Simulation summary

hexagonal gallium nitride, Ti-for-Ga substitution / r²SCAN with HSE06 band edges + a polaron self-interaction correction (remark: such peaks were too low in GaN; this method missed its lab check on levels) / peak photon energy emitted if hole capture by the 0 charge state is radiative 2.37 eV
reaction NbCp(CO)4* → Nb(cyclo[CCHCHCHCH])(CO)4* + H* on Si-terminated NbSi2(10-12) precovered with 15.6 Nb per nm², slab area 2.05 × 10⁻¹⁴ cm² per cell / optB88-vdW//rev-vdW-DF2 (remark: the same calculation in rev-vdW-DF2 missed its lab check on clean surfaces' barriers; the barrier may be too high, as the path starts above the reactants' lowest state) / transition-state energy referenced to the vapor-phase reactant -6.74 eV
hydrolytic cleavage of the B–F bond of [B(OH)F2–F]⁻ by aqueous acid (H3O⁺), 3 extra explicit H2O, [etchant] = 1 M, dissociative mechanism / ωB97M-V/SMD//B3LYP-D4 (remark: this method missed its lab check; rough, as its top isn't a saddle) / Gibbs free energy barrier at 25 °C (largest rise from the reactants or any preceding minimum) 72.7 kJ/mol / per-bond log10 TST rate (rate in s⁻¹) for 1 M etchant at T = 25 °C 0.1 / common logarithm of the per-bond second-order rate constant k2 in L mol⁻¹ s⁻¹ (Eyring theory, 25 °C, infinite dilution) 0.1
the gas-phase reaction Al(NEt2)3 + NH3 → Al(NH2)(NEt2)2 + HNEt2 / PBE0-D3(BJ) (remark: not checked against measurements; the saddle lies below the separated products; the reactants first form a complex; the barrier from the reactants' complex may be much higher) / enthalpy of activation at 298 K (one step, relative to separated reactants) -41.2 kJ/mol / ΔS^‡ of the elementary step at 298 K and 1 bar, vs. separated reactants -172 J/(mol K)